{"formula": "Pd₄Ni₂Si₅Ge₃", "sg": "Cm, #8", "xc": "r2SCAN", "average nearest-neighbor distance around Ge (CN = 6) [Å]": 2.568, "average nearest-neighbor distance around Si (CN = 6) [Å]": 2.491}
{"formula": "PbGe3Se6", "sg": "Pm", "xc": "rev-vdW-DF2", "average nearest-neighbor distance around Ge (CN = 6) [Å]": 2.742, "average nearest-neighbor distance around Pb (CN = 6) [Å]": 2.964}
{"formula": "Hf₃GeO₈", "sg": "P2, #3", "xc": "r2SCAN", "average nearest-neighbor distance around Ge (CN = 6) [Å]": 1.926, "average nearest-neighbor distance around Hf (CN = 6) [Å]": 2.082}
{"formula": "Ca₄SiGeO₈", "sg": "Cmmm, #65", "xc": "HSE06", "average nearest-neighbor distance around Ge (CN = 6) [Å]": 1.874}
{"formula": "ZrFe₄SiGe", "sg": "Cmmm, #65", "xc": "PBEsol", "average nearest-neighbor distance around Ge (CN = 6) [Å]": 2.362}
{"formula": "PtPdNi₂Si₃Ge", "sg": "Pm, #6", "xc": "r2SCAN", "average nearest-neighbor distance around Ge (CN = 6) [Å]": 2.516, "average nearest-neighbor distance around Si (CN = 6) [Å]": 2.429}
{"formula": "SiGe₂Sb₃Te₉", "sg": "Cm, #8", "xc": "rev-vdW-DF2", "average nearest-neighbor distance around Ge (CN = 6) [Å]": 2.970, "average nearest-neighbor distance around Si (CN = 6) [Å]": 2.863}
{"formula": "SnGe₂SiO₈", "sg": "P2/m, #10", "xc": "r2SCAN", "average nearest-neighbor distance around Ge (CN = 6) [Å]": 1.895, "average nearest-neighbor distance around Sn (CN = 6) [Å]": 2.022}
{"formula": "ordered CoSi₀.₅Ge₀.₅", "sg": "Cm, #8", "xc": "r2SCAN", "average nearest-neighbor distance around Ge (CN = 6) [Å]": 2.380, "average nearest-neighbor distance around Si (CN = 6) [Å]": 2.362}
{"formula": "Mg₂Sn₂GeO₈", "sg": "C2, #5", "xc": "HSE06", "average nearest-neighbor distance around Ge (CN = 6) [Å]": 1.917, "average nearest-neighbor distance around Sn (CN = 6) [Å]": 2.064}